Calculated properties

Within r2SCAN ΔSCF on r2SCAN+rVV10 geometries, a C atom (in a molecule with no bond to the surface; bonded to O and 2 C; one of 2 alike) of intact adsorbed hexafluoroacetylacetone (enol) on CH3-functionalized a-SiO2 with 4.1 Si-CH3 sites per nm² (surface concentration Γ = 0.69 nm⁻²) (remark: not checked against measurements; one small patch, and a learned potential made the glass; at best metastable, as a reacted form is lower) is found to have a relative C 1s binding energy (zero at C bonded to O and 2 C in Hhfac vapour, 1.23, 1.43 and 1.54 Å from the neighbouring heavy atoms) of -1.38 eV, an initial-state part of the C 1s shift (relative to C bonded to O and 2 C in gaseous Hhfac, 1.23, 1.43 and 1.54 Å from its heavy neighbours) of -0.46 eV and a final-state (screening) part of the C 1s shift (relative to C bonded to O and 2 C in gaseous Hhfac, 1.23, 1.43 and 1.54 Å from its heavy neighbours) of -0.92 eV.
Within PBEsol on r2SCAN+rVV10 geometries, rutile TiO2 with 1 Al for Ti and 1 Ta for Ti in 8 formula units (lowest arrangement found, (110) film at +2% biaxial strain, space group P1, the ideal rutile cell's axes a ≤ b) (remark: not checked against measurements; for one orientation of the dopants) is found to have an average BEC of Ti along a of 5.84 e, an average Born effective charge of Ti along the b axis of 5.83 e, a mean Born effective charge Z*cc of Ti of 6.86 e, an average BEC of Al along a of 3.61 e, an average Born effective charge of Al along the b axis of 3.58 e and a mean Born effective charge Z*cc of Al of 4.24 e.